Calculated properties

Crystal	Symmetry	Case	Functional	Shortest C-Ir distance [Å]	Shortest C-O distance [Å]	Distance of C from the nearest ideal O site (a vacated one) [Å]
tetragonal IrO2	P42/mnm	V_O–C complex, C next to 3 Ir and 1 O	r²SCAN	1.89	2.43	0.00